Relaxed structures from a DFT study of these cases:
- bis(ethylcyclopentadienyl)ruthenium adsorbed on a full inhibitor layer of trimethoxy(propyl)silane (bound by Si(nPr)(OMe)3 → SiC6H15O3* + ½ H2; 1.4 per nm²) on bare Co(0001)
- the reaction Ru(EtCp)2 → C14H17Ru* + H* (by C-H scission; Ru(EtCp)2 = bis(ethylcyclopentadienyl)ruthenium) at a full inhibitor layer of trimethoxy(propyl)silane (bound by Si(nPr)(OMe)3 → SiC6H15O3* + ½ H2; 1.4 per nm²) on bare Co(0001)
- the reaction Ru(EtCp)2 → Ru(EtCp)* + EtCp* (Ru(EtCp)2 = bis(ethylcyclopentadienyl)ruthenium) at a full inhibitor layer of trimethoxy(propyl)silane (bound by Si(nPr)(OMe)3 → SiC6H15O3* + ½ H2; 1.4 per nm²) on bare Co(0001)
- bis(ethylcyclopentadienyl)ruthenium adsorbed on a full inhibitor layer of trimethoxy(propyl)silane (bound by Si(nPr)(OMe)3 → SiC6H15O3* + ½ H2; 1.4 per nm²), less one molecule per cell, on bare Co(0001)
- the reaction Ru(EtCp)2 → C14H17Ru* + H* (by C-H scission; Ru(EtCp)2 = bis(ethylcyclopentadienyl)ruthenium) at a full inhibitor layer of trimethoxy(propyl)silane (bound by Si(nPr)(OMe)3 → SiC6H15O3* + ½ H2; 1.4 per nm²), less one molecule per cell, on bare Co(0001)
- the reaction Ru(EtCp)2 → Ru(EtCp)* + EtCp* (Ru(EtCp)2 = bis(ethylcyclopentadienyl)ruthenium) at a full inhibitor layer of trimethoxy(propyl)silane (bound by Si(nPr)(OMe)3 → SiC6H15O3* + ½ H2; 1.4 per nm²), less one molecule per cell, on bare Co(0001)

They can include metastable forms and reference structures, such as a clean host or a free molecule. Learned potentials proposed many of the starting structures, and made any amorphous part.

A slab (C26Co112H48O6RuSi2, net moment 199.9 μB), relaxed in r2SCAN+rVV10 with the first 56 atoms held:
195
Lattice="13.0347 0 0 -6.5174 11.2884 0 0 0 27.5" pbc="T T F"
Co 3.724 0.537 6
Co 10.242 0.537 6
Co -0.466 1.344 6
Co 6.052 1.344 6
Co 1.862 2.15 6
Co 8.38 2.15 6
Co 4.19 2.957 6
Co 10.707 2.957 6
Co 0 3.763 6
Co 6.517 3.763 6
Co 2.328 4.569 6
Co 8.845 4.569 6
Co -1.862 5.375 6
Co 4.655 5.375 6
Co 0.465 6.182 6
Co 6.983 6.182 6
Co -3.724 6.988 6
Co 2.793 6.988 6
Co -1.397 7.794 6
Co 5.121 7.794 6
Co 0.931 8.601 6
Co 7.448 8.601 6
Co -3.259 9.407 6
Co 3.259 9.407 6
Co -0.931 10.213 6
Co 5.586 10.213 6
Co -5.121 11.02 6
Co 1.397 11.02 6
Co 5.121 0.269 8.001
Co 11.638 0.269 8.001
Co 0.931 1.075 8.001
Co 7.448 1.075 8.001
Co 3.259 1.881 8.001
Co 9.776 1.881 8.001
Co -0.931 2.688 8.001
Co 5.586 2.688 8.001
Co 1.397 3.494 8.001
Co 7.914 3.494 8.001
Co 3.724 4.3 8.001
Co 10.242 4.3 8.001
Co -0.465 5.107 8.001
Co 6.052 5.107 8.001
Co 1.862 5.913 8.001
Co 8.38 5.913 8.001
Co -2.328 6.719 8.001
Co 4.19 6.719 8.001
Co 0 7.526 8.001
Co 6.517 7.526 8.001
Co -4.19 8.332 8.001
Co 2.328 8.332 8.001
Co -1.862 9.138 8.001
Co 4.655 9.138 8.001
Co 0.466 9.945 8.001
Co 6.983 9.945 8.001
Co -3.724 10.751 8.001
Co 2.793 10.751 8.001
Co 6.043 1.331 10.029
Co -0.46 1.353 10.048
Co 1.866 2.159 10.043
Co 6.542 3.752 10.046
Co 4.656 5.369 10.042
Co 6.996 6.18 10.017
Co -3.716 7.002 10.034
Co -1.392 7.814 10.049
Co 5.123 7.806 10.022
Co 7.467 8.617 10.041
Co 5.596 10.228 10.042
Co 1.401 11.02 10.038
Co 3.713 0.522 10.086
Co 10.246 0.553 10.055
Co 8.385 2.154 10.074
Co 4.176 2.969 10.05
Co 10.701 2.97 10.093
Co 0.005 3.773 10.072
Co 8.872 4.544 10.093
Co 2.336 4.589 10.094
Co -1.859 5.364 10.079
Co 0.475 6.172 10.083
Co 2.775 6.998 10.108
Co 0.963 8.603 10.066
Co -3.257 9.434 10.114
Co 3.254 9.4 10.074
Co -0.934 10.201 10.065
Co -5.102 11.024 10.086
Co 7.437 1.046 11.941
Co 5.54 2.676 11.92
Co 6.066 5.11 11.916
Co 8.381 5.902 11.919
Co 4.255 6.756 11.924
Co 0.02 7.548 11.936
Co 6.523 7.537 11.91
Co 5.132 0.285 11.973
Co 11.637 0.28 11.964
Co 0.933 1.073 11.991
Co 3.256 1.862 11.983
Co 9.766 1.871 12.02
Co -0.936 2.672 11.965
Co 1.391 3.47 11.964
Co 7.852 3.473 12.045
Co -2.296 6.736 11.958
Co -4.194 8.309 11.977
Co 4.661 9.162 11.956
Co 0.456 9.95 11.956
Co 6.964 9.954 11.967
Co 2.793 10.755 11.962
Co 3.751 4.317 12.052
Co -0.426 5.122 12.087
Co 1.955 5.866 12.134
Co 2.341 8.321 12.124
Co -1.869 9.171 12.075
Co 10.226 4.271 12.272
Co -3.733 10.723 12.26
H 2.302 0.918 13.043
C -1.891 5.454 13.423
H 0.185 5.028 13.843
H -2.467 6.365 13.771
H 8.208 7.812 13.815
H 3.921 4.763 13.874
C 2.841 5.098 13.947
C -3.284 9.519 13.877
H 1.531 3.339 14.22
O 7.623 3.615 14.163
Si 9.319 3.693 14.212
O 2.324 8.017 14.304
C -4.023 8.342 14.345
C -0.782 5.222 14.413
H 5.918 10.602 14.428
H 4.653 0.554 14.508
H 5.806 2.761 14.532
H 11.652 1.793 14.612
H 6.047 5.57 14.562
H 1.743 9.965 14.558
H -0.539 10.718 14.684
H 7.195 1.664 14.75
O 9.625 2.177 14.832
C 2.147 4.025 14.828
Si 3.158 6.677 14.846
O 4.729 7.173 14.784
H -0.455 7.322 14.799
H 3.733 2.567 14.923
C 6.833 2.685 14.897
H -0.921 4.283 14.953
C -2.457 9.879 15.031
H 1.043 1.338 15.096
C 2.229 9.181 15.142
C -1.496 11.019 15.134
C 5.782 6.353 15.283
C 10.868 1.799 15.382
C -0.544 6.385 15.36
H 6.658 6.986 15.44
H 3.226 9.527 15.433
C 6.458 10.702 15.363
H 1.456 4.494 15.53
O 9.6 4.723 15.496
C 3.151 3.189 15.608
C 0.805 0.492 15.723
C -3.614 7.969 15.655
Ru -4.573 9.912 15.673
H 10.777 0.787 15.777
H 6.861 2.935 15.961
H 0.362 6.254 15.955
H -1.397 6.473 16.032
H 1.63 8.95 16.026
C -2.666 8.933 16.085
H 11.173 2.472 16.194
H 3.84 3.831 16.165
H 5.506 5.882 16.235
H -3.964 7.11 16.204
H 2.654 2.53 16.32
O 2.765 6.442 16.425
C 6.433 9.777 16.446
H 5.873 8.854 16.456
C 5.25 0.202 16.565
H 5.895 1.078 16.595
C 9.005 4.518 16.762
H 7.973 4.89 16.777
C 1.309 0.23 17.03
H 4.299 0.456 17.038
H 8.996 3.459 17.045
H -2.179 8.945 17.048
H -0.788 10.716 17.168
H 4.038 7.862 17.278
H 9.582 5.07 17.509
C 3.255 7.148 17.549
C -5.744 10.269 17.485
H 1.982 0.855 17.598
H 2.439 7.694 18.029
H 8.105 7.683 18.21
H 3.665 6.434 18.268
H 6.381 7.828 18.553
C -5.527 9.665 18.837
C 7.375 8.148 18.874
H -4.537 9.961 19.198
H 6.785 10.108 19.534
H 7.534 7.767 19.884

A slab (C12Co112H30O6Si2, net moment 199.6 μB), relaxed in r2SCAN+rVV10 with the first 56 atoms held:
162
Lattice="13.0347 0 0 -6.5174 11.2884 0 0 0 25" pbc="T T F"
Co 3.724 0.537 6
Co 10.242 0.537 6
Co -0.466 1.344 6
Co 6.052 1.344 6
Co 1.862 2.15 6
Co 8.38 2.15 6
Co 4.19 2.957 6
Co 10.707 2.957 6
Co 0 3.763 6
Co 6.517 3.763 6
Co 2.328 4.569 6
Co 8.845 4.569 6
Co -1.862 5.375 6
Co 4.655 5.375 6
Co 0.465 6.182 6
Co 6.983 6.182 6
Co -3.724 6.988 6
Co 2.793 6.988 6
Co -1.397 7.794 6
Co 5.121 7.794 6
Co 0.931 8.601 6
Co 7.448 8.601 6
Co -3.259 9.407 6
Co 3.259 9.407 6
Co -0.931 10.213 6
Co 5.586 10.213 6
Co -5.121 11.02 6
Co 1.397 11.02 6
Co 5.121 0.269 8.001
Co 11.638 0.269 8.001
Co 0.931 1.075 8.001
Co 7.448 1.075 8.001
Co 3.259 1.881 8.001
Co 9.776 1.881 8.001
Co -0.931 2.688 8.001
Co 5.586 2.688 8.001
Co 1.397 3.494 8.001
Co 7.914 3.494 8.001
Co 3.724 4.3 8.001
Co 10.242 4.3 8.001
Co -0.465 5.107 8.001
Co 6.052 5.107 8.001
Co 1.862 5.913 8.001
Co 8.38 5.913 8.001
Co -2.328 6.719 8.001
Co 4.19 6.719 8.001
Co 0 7.526 8.001
Co 6.517 7.526 8.001
Co -4.19 8.332 8.001
Co 2.328 8.332 8.001
Co -1.862 9.138 8.001
Co 4.655 9.138 8.001
Co 0.466 9.945 8.001
Co 6.983 9.945 8.001
Co -3.724 10.751 8.001
Co 2.793 10.751 8.001
Co 3.726 0.54 10.046
Co 10.247 0.548 10.047
Co 6.052 1.336 10.038
Co -0.469 1.357 10.046
Co 4.189 2.969 10.044
Co 7 6.183 10.036
Co -3.727 6.992 10.046
Co -1.39 7.794 10.037
Co 7.458 8.622 10.041
Co -0.925 10.21 10.046
Co 1.407 11.018 10.041
Co 1.862 2.172 10.071
Co 8.38 2.16 10.072
Co 10.707 2.984 10.08
Co 0.014 3.777 10.102
Co 6.543 3.756 10.057
Co 8.862 4.548 10.121
Co 2.335 4.578 10.08
Co -1.862 5.366 10.095
Co 4.655 5.388 10.063
Co 0.476 6.172 10.085
Co 2.805 6.993 10.121
Co 5.123 7.797 10.056
Co 0.961 8.599 10.067
Co -3.253 9.414 10.058
Co 3.258 9.397 10.073
Co 5.592 10.225 10.052
Co -5.117 11.035 10.057
Co 7.442 1.032 11.948
Co 5.553 2.663 11.933
Co 6.069 5.098 11.925
Co 0.006 7.542 11.938
Co 6.563 7.554 11.928
Co 5.121 0.265 11.973
Co 11.633 0.276 11.973
Co 0.928 1.075 11.969
Co 3.267 1.843 11.958
Co 9.778 1.876 11.969
Co -0.94 2.68 11.972
Co 3.751 4.287 12.01
Co 8.367 5.921 11.975
Co -2.337 6.778 11.983
Co 4.274 6.763 12.033
Co -4.184 8.362 11.972
Co -1.858 9.158 11.972
Co 4.666 9.173 11.966
Co 0.454 9.957 11.957
Co 6.989 9.961 11.985
Co 2.798 10.749 11.969
Co -3.728 10.754 11.987
Co 7.854 3.441 12.092
Co 1.399 3.472 12.072
Co -0.477 5.135 12.093
Co 1.903 5.858 12.055
Co 2.309 8.312 12.094
Co 10.205 4.264 12.271
C -1.943 5.491 13.425
H -2.558 6.426 13.7
H 3.708 4.534 13.841
C 2.611 4.828 13.824
H 1.197 3.123 14.124
H 0.069 5.152 14.053
O 7.669 3.308 14.236
O 2.004 7.801 14.227
Si 9.232 3.995 14.263
O 4.459 6.951 14.292
H 7.722 1.239 14.519
C -0.926 5.331 14.531
H 3.517 2.297 14.62
H 5.757 5.328 14.576
Si 2.911 6.463 14.638
H 6.484 6.947 14.617
H 11.671 2.084 14.714
C 1.914 3.751 14.701
H 0.968 9.51 14.657
H 10.185 1.136 14.783
H 6.181 2.052 14.864
C 5.609 6.363 14.911
H -0.655 7.449 14.852
C 7.266 2.143 14.95
H -1.117 4.42 15.102
O 8.92 5.414 15.074
C 1.747 8.899 15.118
H 2.65 9.504 15.237
C 10.752 1.923 15.296
C 2.913 2.82 15.371
O 10.01 3.115 15.433
C -0.82 6.543 15.443
H 1.299 4.228 15.468
H 2.406 2.065 15.975
H 7.559 2.227 15.999
H 3.588 3.389 16.017
H 5.5 6.382 15.997
H -1.753 6.667 15.997
H 1.399 8.526 16.081
H 0.003 6.434 16.154
H 11.023 1.575 16.296
O 2.768 6.238 16.254
H 7.451 4.813 16.426
C 8.376 5.402 16.381
H 8.151 6.431 16.667
H 3.862 7.891 16.929
H 9.088 4.979 17.096
C 3.282 7.042 17.303
H 3.927 6.429 17.937
H 2.459 7.421 17.912

A slab (C26Co112H48O6RuSi2, net moment 199.2 μB), relaxed in r2SCAN+rVV10 with the first 56 atoms held:
195
Lattice="13.0347 0 0 -6.5174 11.2884 0 0 0 27.5" pbc="T T F"
Co 3.724 0.537 6
Co 10.242 0.537 6
Co -0.466 1.344 6
Co 6.052 1.344 6
Co 1.862 2.15 6
Co 8.38 2.15 6
Co 4.19 2.957 6
Co 10.707 2.957 6
Co 0 3.763 6
Co 6.517 3.763 6
Co 2.328 4.569 6
Co 8.845 4.569 6
Co -1.862 5.375 6
Co 4.655 5.375 6
Co 0.465 6.182 6
Co 6.983 6.182 6
Co -3.724 6.988 6
Co 2.793 6.988 6
Co -1.397 7.794 6
Co 5.121 7.794 6
Co 0.931 8.601 6
Co 7.448 8.601 6
Co -3.259 9.407 6
Co 3.259 9.407 6
Co -0.931 10.213 6
Co 5.586 10.213 6
Co -5.121 11.02 6
Co 1.397 11.02 6
Co 5.121 0.269 8.001
Co 11.638 0.269 8.001
Co 0.931 1.075 8.001
Co 7.448 1.075 8.001
Co 3.259 1.881 8.001
Co 9.776 1.881 8.001
Co -0.931 2.688 8.001
Co 5.586 2.688 8.001
Co 1.397 3.494 8.001
Co 7.914 3.494 8.001
Co 3.724 4.3 8.001
Co 10.242 4.3 8.001
Co -0.465 5.107 8.001
Co 6.052 5.107 8.001
Co 1.862 5.913 8.001
Co 8.38 5.913 8.001
Co -2.328 6.719 8.001
Co 4.19 6.719 8.001
Co 0 7.526 8.001
Co 6.517 7.526 8.001
Co -4.19 8.332 8.001
Co 2.328 8.332 8.001
Co -1.862 9.138 8.001
Co 4.655 9.138 8.001
Co 0.466 9.945 8.001
Co 6.983 9.945 8.001
Co -3.724 10.751 8.001
Co 2.793 10.751 8.001
Co -0.474 1.349 10.023
Co 1.861 2.161 10.047
Co 4.19 2.973 10.037
Co 0.023 3.769 10.042
Co 0.5 6.183 10.029
Co 7.009 6.192 10.042
Co -1.388 7.793 10.045
Co 7.444 8.613 10.039
Co -3.257 9.418 10.028
Co 5.581 10.215 10.04
Co -5.125 11.026 10.031
Co 3.752 0.539 10.054
Co 10.223 0.561 10.07
Co 6.051 1.327 10.085
Co 8.378 2.15 10.102
Co 10.687 2.99 10.089
Co 6.542 3.765 10.051
Co 2.329 4.578 10.104
Co 8.858 4.567 10.127
Co -1.868 5.388 10.083
Co 4.654 5.383 10.071
Co -3.705 7.001 10.063
Co 2.807 6.983 10.08
Co 5.118 7.791 10.063
Co 0.955 8.621 10.07
Co 3.256 9.408 10.061
Co -0.909 10.235 10.101
Co 1.395 11.017 10.071
Co 11.65 0.263 11.933
Co 0.918 1.05 11.937
Co 3.245 1.86 11.934
Co -0.93 2.701 11.918
Co 5.573 2.7 11.93
Co -0.452 5.117 11.918
Co 6.07 5.129 11.93
Co 0.019 7.501 11.925
Co -4.211 8.393 11.946
Co -1.887 9.151 11.929
Co -3.758 10.765 11.937
Co 7.419 1.054 12.023
Co 7.88 3.499 12.046
Co 3.746 4.266 12.024
Co 8.396 5.992 12.001
Co 4.239 6.728 12.034
Co 6.534 7.545 11.96
Co 4.654 9.155 11.972
Co 6.971 9.946 11.974
Co 2.791 10.733 11.977
Co 5.067 0.282 12.145
Co 9.809 1.896 12.062
Co 1.391 3.442 12.081
Co 1.854 5.923 12.126
Co -2.317 6.754 12.093
Co 2.359 8.274 12.055
Co 0.475 9.899 12.06
Co 10.302 4.354 12.23
C 2.309 4.559 13.437
C -3.236 5.701 13.578
H 0.681 3.147 13.785
H 8.705 5.864 13.83
H 3.341 4.615 13.882
C 1.114 11.018 13.917
C 6.929 0.983 14.028
H 0.235 8.901 14.063
H -2.777 9.234 14.124
H 2.178 10.972 14.136
O 7.95 3.623 14.224
H -1.884 7.324 14.167
Si 2.747 7.78 14.197
C 5.534 0.699 14.291
H 11.927 1.139 14.313
Si 9.628 3.674 14.253
C 0.155 9.968 14.296
H 7.414 1.873 14.384
O 10.042 2.015 14.383
C 1.389 3.823 14.382
C -1.152 10.605 14.408
H 6.608 5.164 14.474
H 2.613 0.072 14.619
H 4.813 1.443 14.603
C -2.459 6.499 14.641
O 4.001 6.756 14.606
H 4.164 10.785 14.574
H 5.111 9.305 14.698
H 0.67 4.512 14.839
H 2.768 2.265 14.884
C -2.355 9.883 14.911
C 11.325 1.773 14.975
C 6.996 4.298 15.023
H -1.159 2.704 15.139
H -1.693 5.865 15.093
H 6.164 3.615 15.224
H -4.11 7.761 15.249
O 3.107 9.132 15.203
C 4.304 9.88 15.166
O 1.451 7.448 15.324
C 2.086 2.94 15.403
C -3.475 10.765 15.431
H 5.836 7.117 15.468
C -3.4 7.061 15.7
H -2.001 9.2 15.686
O 9.988 4.121 15.822
C 4.827 6.803 15.755
H -4.282 10.155 15.843
H 11.189 1.274 15.937
H 2.205 5.615 15.932
H 1.376 2.333 15.97
H 7.439 4.632 15.965
H 2.671 3.536 16.11
H 3.392 0.162 16.209
H 4.879 5.803 16.196
H 9.075 6.246 16.156
H 4.588 10.142 16.19
C 1.62 6.444 16.323
Ru 1.228 9.532 16.283
H 4.44 7.498 16.505
H -2.864 7.582 16.495
H 0.634 6.086 16.622
H 9.01 2.478 16.674
H 7.007 0.935 16.783
C 9.613 3.352 16.946
H 2.131 6.859 17.197
C 7.197 0.001 17.293
H -1.343 10.312 17.363
H 10.503 3.003 17.478
H 9.031 3.977 17.633
C -0.286 10.264 17.572
H 9.402 0.075 17.673
C 1.951 10.826 17.766
H -0.99 7.572 17.989
C 0.392 9.172 18.208
C 1.775 9.532 18.365
C -0.274 7.941 18.73
H 2.539 8.931 18.837
H 0.467 7.152 18.874
H -1.767 8.979 19.919
C -0.997 8.217 20.051
H -1.475 7.312 20.429
H -0.299 8.578 20.808

A slab (C20Co112H33O3RuSi, net moment 199.7 μB), relaxed in r2SCAN+rVV10 with the first 56 atoms held:
170
Lattice="13.0347 0 0 -6.5174 11.2884 0 0 0 27.5" pbc="T T F"
Co 3.724 0.537 6
Co 10.242 0.537 6
Co -0.466 1.344 6
Co 6.052 1.344 6
Co 1.862 2.15 6
Co 8.38 2.15 6
Co 4.19 2.957 6
Co 10.707 2.957 6
Co 0 3.763 6
Co 6.517 3.763 6
Co 2.328 4.569 6
Co 8.845 4.569 6
Co -1.862 5.375 6
Co 4.655 5.375 6
Co 0.465 6.182 6
Co 6.983 6.182 6
Co -3.724 6.988 6
Co 2.793 6.988 6
Co -1.397 7.794 6
Co 5.121 7.794 6
Co 0.931 8.601 6
Co 7.448 8.601 6
Co -3.259 9.407 6
Co 3.259 9.407 6
Co -0.931 10.213 6
Co 5.586 10.213 6
Co -5.121 11.02 6
Co 1.397 11.02 6
Co 5.121 0.269 8.001
Co 11.638 0.269 8.001
Co 0.931 1.075 8.001
Co 7.448 1.075 8.001
Co 3.259 1.881 8.001
Co 9.776 1.881 8.001
Co -0.931 2.688 8.001
Co 5.586 2.688 8.001
Co 1.397 3.494 8.001
Co 7.914 3.494 8.001
Co 3.724 4.3 8.001
Co 10.242 4.3 8.001
Co -0.465 5.107 8.001
Co 6.052 5.107 8.001
Co 1.862 5.913 8.001
Co 8.38 5.913 8.001
Co -2.328 6.719 8.001
Co 4.19 6.719 8.001
Co 0 7.526 8.001
Co 6.517 7.526 8.001
Co -4.19 8.332 8.001
Co 2.328 8.332 8.001
Co -1.862 9.138 8.001
Co 4.655 9.138 8.001
Co 0.466 9.945 8.001
Co 6.983 9.945 8.001
Co -3.724 10.751 8.001
Co 2.793 10.751 8.001
Co 3.726 0.541 10.026
Co -0.467 1.346 10.04
Co 8.4 2.152 10.047
Co 4.206 2.967 10.042
Co 6.518 3.775 10.026
Co -1.383 7.79 10.014
Co 7.442 8.619 10.035
Co -3.253 9.409 10.036
Co -0.923 10.215 10.024
Co 5.586 10.224 10.048
Co -5.114 11.024 10.048
Co 1.406 11.038 10.05
Co 10.251 0.558 10.056
Co 6.066 1.356 10.056
Co 1.864 2.168 10.064
Co 10.699 2.983 10.101
Co 0.022 3.757 10.06
Co 2.328 4.584 10.088
Co 8.876 4.606 10.12
Co -1.863 5.364 10.069
Co 4.67 5.402 10.075
Co 0.5 6.175 10.065
Co 7.026 6.181 10.094
Co -3.745 6.984 10.082
Co 5.122 7.787 10.067
Co 0.958 8.604 10.061
Co 3.255 9.402 10.067
Co 2.801 6.99 10.16
Co 5.112 0.26 11.926
Co 3.272 1.837 11.934
Co 7.907 3.506 11.939
Co -0.484 5.081 11.94
Co -2.329 6.783 11.931
Co 0.012 7.513 11.931
Co -4.213 8.38 11.948
Co -1.862 9.162 11.939
Co 0.449 9.97 11.932
Co 11.625 0.283 11.981
Co 0.927 1.041 11.952
Co 7.463 1.086 12.002
Co -0.936 2.663 11.953
Co 5.602 2.706 11.969
Co 3.738 4.27 11.966
Co 6.116 5.113 11.987
Co 6.558 7.532 11.964
Co 4.669 9.172 11.952
Co 6.98 9.952 11.979
Co -3.723 10.751 11.976
Co 2.808 10.784 11.957
Co 9.761 1.92 12.059
Co 1.402 3.444 12.1
Co 4.257 6.735 12.078
Co 2.312 8.388 12.08
Co 1.824 5.914 12.232
Co 10.258 4.254 12.264
Co 8.39 5.904 12.393
C 2.385 4.547 13.506
H -2.201 7.089 13.678
H 0.829 3.008 13.789
C -2.85 6.159 13.779
H 5.019 2.591 13.919
H 3.452 4.452 13.856
H 6.76 0.55 14.104
C -2.22 4.894 14.132
Si 2.456 6.715 14.204
Ru 8.023 3.401 14.327
H -1.142 4.878 14.306
O 4.146 6.682 14.27
O 2.192 8.399 14.314
C 1.522 3.687 14.407
C 8.927 6.273 14.456
H 0.116 8.218 14.541
H 0.769 9.863 14.465
C 5.903 2.555 14.561
C 6.798 1.464 14.692
H 8.445 7.222 14.659
H 6.01 7.386 14.703
H 2.93 2.088 14.783
H 4.722 8.608 14.84
C 0.953 8.857 14.849
H -0.897 2.522 14.907
H 0.813 4.309 14.955
C 4.981 7.56 15.025
H 10.696 1.547 15.058
C 9.942 4.24 15.121
C 2.289 2.773 15.347
C 8.813 5.124 15.331
C 11.368 2.204 15.613
C 6.234 3.514 15.567
H 5.718 4.447 15.742
O 1.868 6.218 15.673
H 2.352 11.238 15.677
C 7.658 1.687 15.812
H 1.607 2.168 15.947
H 1.001 8.884 15.939
H 2.915 3.366 16.02
H 4.889 7.338 16.091
C 10.621 3.407 16.176
H 8.302 5.225 16.282
C 8.512 0.64 16.447
H 11.858 1.63 16.403
C 7.268 2.935 16.369
H -1.694 4.058 16.695
H 2.645 7.776 16.836
H 9.396 1.082 16.907
H 9.9 3.091 16.933
C 2.243 6.761 16.923
H 0.274 10.765 17.103
H 7.702 3.381 17.252
H 3.004 6.129 17.393
C 1.195 11.177 17.517
H 1.367 6.789 17.575
H 1.781 10.357 17.938
H 7.435 0.561 18.332

A slab (C20Co112H33O3RuSi, net moment 199.8 μB), relaxed in r2SCAN+rVV10 with the first 56 atoms held:
170
Lattice="13.0347 0 0 -6.5174 11.2884 0 0 0 27.5" pbc="T T F"
Co 3.724 0.537 6
Co 10.242 0.537 6
Co -0.466 1.344 6
Co 6.052 1.344 6
Co 1.862 2.15 6
Co 8.38 2.15 6
Co 4.19 2.957 6
Co 10.707 2.957 6
Co 0 3.763 6
Co 6.517 3.763 6
Co 2.328 4.569 6
Co 8.845 4.569 6
Co -1.862 5.375 6
Co 4.655 5.375 6
Co 0.465 6.182 6
Co 6.983 6.182 6
Co -3.724 6.988 6
Co 2.793 6.988 6
Co -1.397 7.794 6
Co 5.121 7.794 6
Co 0.931 8.601 6
Co 7.448 8.601 6
Co -3.259 9.407 6
Co 3.259 9.407 6
Co -0.931 10.213 6
Co 5.586 10.213 6
Co -5.121 11.02 6
Co 1.397 11.02 6
Co 5.121 0.269 8.001
Co 11.638 0.269 8.001
Co 0.931 1.075 8.001
Co 7.448 1.075 8.001
Co 3.259 1.881 8.001
Co 9.776 1.881 8.001
Co -0.931 2.688 8.001
Co 5.586 2.688 8.001
Co 1.397 3.494 8.001
Co 7.914 3.494 8.001
Co 3.724 4.3 8.001
Co 10.242 4.3 8.001
Co -0.465 5.107 8.001
Co 6.052 5.107 8.001
Co 1.862 5.913 8.001
Co 8.38 5.913 8.001
Co -2.328 6.719 8.001
Co 4.19 6.719 8.001
Co 0 7.526 8.001
Co 6.517 7.526 8.001
Co -4.19 8.332 8.001
Co 2.328 8.332 8.001
Co -1.862 9.138 8.001
Co 4.655 9.138 8.001
Co 0.466 9.945 8.001
Co 6.983 9.945 8.001
Co -3.724 10.751 8.001
Co 2.793 10.751 8.001
Co 3.732 0.536 10.036
Co 10.249 0.55 10.037
Co -0.461 1.329 10.031
Co 4.197 2.965 10.041
Co 10.698 2.973 10.044
Co 0.014 3.762 10.046
Co 5.113 7.795 10.042
Co -0.934 10.217 10.042
Co -5.113 11.014 10.046
Co 6.069 1.357 10.081
Co 1.861 2.165 10.062
Co 8.365 2.167 10.1
Co 6.539 3.763 10.094
Co 2.328 4.579 10.097
Co 8.854 4.581 10.133
Co -1.86 5.387 10.055
Co 4.659 5.374 10.056
Co 0.506 6.188 10.072
Co 6.994 6.179 10.055
Co -3.709 6.987 10.073
Co 2.774 6.998 10.106
Co -1.387 7.786 10.066
Co 0.944 8.61 10.068
Co 7.454 8.6 10.052
Co -3.254 9.403 10.057
Co 3.247 9.406 10.07
Co 5.587 10.208 10.052
Co 1.394 11.04 10.051
Co 3.259 1.839 11.935
Co -0.928 2.651 11.91
Co -0.449 5.126 11.913
Co 2.788 10.797 11.947
Co 5.13 0.279 11.971
Co 11.64 0.257 11.968
Co 0.931 1.029 11.957
Co 9.775 1.878 11.967
Co 5.577 2.698 12.02
Co 3.725 4.247 12.008
Co 6.037 5.106 11.988
Co -2.335 6.71 12.042
Co 4.208 6.71 11.962
Co 0.004 7.535 11.977
Co 6.494 7.543 11.956
Co -4.188 8.363 11.985
Co -1.846 9.143 11.971
Co 4.665 9.155 11.967
Co 6.987 9.939 11.981
Co 0.454 9.968 11.952
Co -3.72 10.748 11.973
Co 7.46 1.08 12.102
Co 1.377 3.442 12.1
Co 10.312 4.262 12.074
Co 8.325 5.981 12.059
Co 2.335 8.395 12.073
Co 7.924 3.508 12.178
Co 1.881 5.929 12.228
C 2.252 4.536 13.521
H 0.6 3.082 13.677
C -2.463 5.491 13.942
C -3.593 6.445 13.945
C 8.556 4.247 14.013
H 3.271 4.401 13.951
C 8.223 5.682 14.045
C 10.037 4.147 14.062
Ru 6.864 2.539 14.189
O 2.567 8.443 14.166
Si 2.223 6.777 14.262
H -3.506 7.452 14.343
H 4.218 1.272 14.383
C 1.231 3.796 14.352
H -1.493 5.76 14.355
H -1.352 2.809 14.487
H 7.313 6.062 14.493
H 2.187 10.405 14.57
H 0.464 4.491 14.701
H 10.094 2.165 14.815
C 10.7 3.076 14.889
H 8.101 3.665 14.902
H 4.93 7.703 14.939
C 5.06 1.593 14.979
C 2.055 9.43 15.045
H -0.185 11.052 14.967
H 2.405 2.145 15.102
O 0.838 6.713 15.182
H 0.989 9.261 15.231
C 6.187 0.778 15.305
O 3.451 6.268 15.269
C 1.742 2.921 15.483
C 5.226 2.865 15.618
H 4.555 3.709 15.568
C 4.543 7.044 15.724
H 0.91 2.428 15.992
H 5.34 6.361 16.031
H 2.602 9.404 15.994
H 8.944 0.532 16.18
C 7.054 1.521 16.166
H 2.288 3.521 16.214
C 10.854 3.509 16.349
C 6.44 2.804 16.352
H -1.47 4.334 16.435
C 0.832 6.67 16.598
H 4.261 7.655 16.59
H 9.9 3.853 16.76
C 8.264 1.018 16.882
H 6.861 3.61 16.94
H -0.205 6.734 16.933
H 11.215 2.685 16.969
H 1.271 5.738 16.968
H 1.39 7.504 17.039
H 8.808 1.867 17.302
H 0.832 10.47 17.6
C 7.888 0.042 18
H 2.261 10.965 18.515
H 7.241 0.524 18.736
